Computed values

According to r2SCAN with semicore states, an In atom (bonded to 6 O at 2.14 to 2.35 Å) in a-InGaZnO4 model prepared by cooling at 3 K/ps (non-defective cell, melt-quench realization 4) (remark: such values missed their lab check, which had only other elements; a learned potential made the glass) has a quadrupole coupling constant C_Q of ¹¹⁵In of 161 MHz.